HfZrO4 (Pc), W on Hf's site next to Y on Hf's site, polar orthorhombic phase, Hf and Zr in alternate (001) planes, charge -1, spin 1, about C1 symmetry, nucleus: Y with 7 O at 2.16 to 2.35 Å, part of the defect, 3.51 Å from the atom with the most spin
functional: DD-PBE0 on HSE06 geometries
integrated spin magnetization in the atom's Voronoi volume: 0.002 electrons

monoclinic hafnium oxide, (Sc_Hf + Nb_Hf) complex, charge +1, spin 1/2, about C1 symmetry, nucleus: Hf with 7 O at 2.05 to 2.23 Å, 2.23 Å from the atom with the most spin
functional: HSE06
integrated spin magnetization in the atom's Voronoi volume: -0.012 electrons
site-projected net spin of p character (PAW sphere): -0.001 electrons
d-orbital spin population in the atom's PAW sphere: -0.012 electrons

germanium, (C_Ge + Bi_Ge) complex, at the measured lattice, charge 0, spin 1/2, about C3v symmetry, nucleus: Ge with 4 Ge at 2.45 Å, 10.5 Å from the atom with the most spin, mean of 3 alike
functional: PBEsol on HSE06 geometries
integrated spin magnetization in the atom's Voronoi volume: 0.009 electrons

α-quartz silica, (N_O + Hf_Si) complex, charge +2, spin 1/2, about C1 symmetry, nucleus: Si with 4 O at 1.58 to 1.74 Å, 2.74 Å from the atom with the most spin
functional: HSE06
integrated spin magnetization in the atom's Voronoi volume: 0.003 electrons
local s-channel spin population (PAW-sphere projection): -0.001 electrons
site-projected net spin of p character (PAW sphere): -0.001 electrons
d-orbital spin population in the atom's PAW sphere: 0.002 electrons

3C-silicon carbide (F-43m), (Hᵢ + B_C) complex, 3C polytype, charge +1, spin 1/2, about C2v symmetry, nucleus: C with 4 Si at 1.87 to 1.89 Å, 3.12 Å from the atom with the most spin, mean of 4 alike
functional: r2SCAN on HSE06 geometries
remark: probably depends on the cell's size
integrated spin magnetization in the atom's Voronoi volume: 0.023 electrons

gallium phosphide, (V_P + Mg_Ga) complex, charge -1, spin 1/2, about Cs symmetry, nucleus: P with 4 Ga at 2.36 to 2.41 Å, 2.41 Å from the atom with the most spin
functional: HSE06
integrated spin magnetization in the atom's Voronoi volume: 0.029 electrons
local s-channel spin population (PAW-sphere projection): 0.003 electrons
site-projected net spin of p character (PAW sphere): 0.010 electrons
d-orbital spin population in the atom's PAW sphere: 0.002 electrons

diamond cubic Si (Fd-3m), C on Si's site next to Te on Si's site, charge +1, spin 1/2, about C3v symmetry, nucleus: Si with 4 Si at 2.35 to 2.36 Å, 8.29 Å from the atom with the most spin, mean of 3 alike
functional: DD-PBE0 on HSE06 geometries
remark: sensitive to the k-mesh
integrated spin magnetization in the atom's Voronoi volume: 0.005 electrons

beta-silicon nitride, (P_Si + Mg_Si) complex, charge +1, spin 1, about C1 symmetry, nucleus: Si with 4 N at 1.71 to 1.74 Å, 4.57 Å from the atom with the most spin
functional: HSE06
integrated spin magnetization in the atom's Voronoi volume: -0.002 electrons
local s-channel spin population (PAW-sphere projection): -0.003 electrons
site-projected net spin of p character (PAW sphere): -0.009 electrons
d-orbital spin population in the atom's PAW sphere: 0.005 electrons

bixbyite yttrium oxide, (Zr_Y + F_O) complex, charge +1, spin 1/2, on the Y site with 6 O at a mean 2.28 Å, about C1 symmetry, nucleus: Y with 6 O at 2.25 to 2.34 Å, 3.48 Å from the atom with the most spin
functional: HSE06
integrated spin magnetization in the atom's Voronoi volume: 0.004 electrons
local s-channel spin population (PAW-sphere projection): 0.001 electrons
site-projected net spin of p character (PAW sphere): 0.002 electrons
d-orbital spin population in the atom's PAW sphere: 0.003 electrons
f-orbital spin population in the atom's PAW sphere: 0.001 electrons

beta-gallium oxide (C2/m), Ag_Ga, charge +1, spin 1/2, on the Ga site with 6 O at a mean 2.00 Å, about C1 symmetry, nucleus: O with 2 Ga at 1.87 to 2.00 Å and 1 Ag at 2.00 Å, 3.23 Å from the atom with the most spin
functional: r2SCAN on HSE06 geometries
integrated spin magnetization in the atom's Voronoi volume: 0.051 electrons

rutile tin dioxide, (Ta_Sn + Ga_Sn) complex, charge +1, spin 1/2, about Cs symmetry, nucleus: Ta with 6 O at 1.90 to 2.06 Å, part of the defect, 4.83 Å from the atom with the most spin
functional: PBEsol on HSE06 geometries
integrated spin magnetization in the atom's Voronoi volume: -0.001 electrons

rutile titanium dioxide, W_Ti, charge 0, spin 1, about Cs symmetry, nucleus: Ti with 6 O at 1.88 to 2.01 Å, 2.89 Å from the atom with the most spin
functional: r2SCAN on HSE06 geometries
integrated spin magnetization in the atom's Voronoi volume: 0.104 electrons